First-principles data

r2SCAN+rVV10 predicts that beta-As₂Te₃ (R3̄m) (remark: In frozen waves, with the same functional and other k-points, the mode nearest to the one at 15 cm⁻¹ lies at 22i, so that frequency is doubtful) has a percent change of axes for 1 percent of volume (a) of 0.12 and a percent change of axes for 1 percent of volume (c) of 0.76. r2SCAN predicts that LaV₃O₉ (P2₁/m) has a percent change of axes for 1 percent of volume (a) of 0.63, a percent change of axes for 1 percent of volume (b) of 0.18 and a percent change of axes for 1 percent of volume (c) of 0.09. r2SCAN+rVV10 gives Ba₄In₂Te₂S₅ (P4/mbm) a percent change of axes for 1 percent of volume (a) of 0.37 and a percent change of axes for 1 percent of volume (c) of 0.27. r2SCAN predicts that Ni₃P (I4̄) has a percent change of axes for 1 percent of volume (a) of 0.33 and a percent change of axes for 1 percent of volume (c) of 0.33. r2SCAN+rVV10 predicts that PbCl2-type BaBrCl (Pnma) has a percent change of axes for 1 percent of volume (a) of 0.38, a percent change of axes for 1 percent of volume (b) of 0.30 and a percent change of axes for 1 percent of volume (c) of 0.32. r2SCAN predicts that Y₅Ir₃ (P6₃/mcm) has a percent change of axes for 1 percent of volume (a) of 0.26 and a percent change of axes for 1 percent of volume (c) of 0.48. r2SCAN+U gives Ag₂NiGaF₇ (Imma) a percent change of axes for 1 percent of volume (a) of 0.27, a percent change of axes for 1 percent of volume (b) of 0.28 and a percent change of axes for 1 percent of volume (c) of 0.46. r2SCAN+rVV10 gives ZnInGaTe₂Se₂ (C2) a percent change of axes for 1 percent of volume (a) of 0.29, a percent change of axes for 1 percent of volume (b) of 0.32 and a percent change of axes for 1 percent of volume (c) of 0.35. r2SCAN predicts that Zr₂Ti₂C₃ (C2/m) has a percent change of axes for 1 percent of volume (a) of 0.36, a percent change of axes for 1 percent of volume (b) of 0.29 and a percent change of axes for 1 percent of volume (c) of 0.36. r2SCAN gives Ta₅Ge₃ (I4/mcm) a percent change of axes for 1 percent of volume (a) of 0.32 and a percent change of axes for 1 percent of volume (c) of 0.36. r2SCAN predicts that Sr3Ta4O12F2 (R-3m) has a percent change of axes for 1 percent of volume (a) of 0.34 and a percent change of axes for 1 percent of volume (c) of 0.32. r2SCAN predicts that RuB (P-6m2) has a percent change of axes for 1 percent of volume (a) of 0.37 and a percent change of axes for 1 percent of volume (c) of 0.26.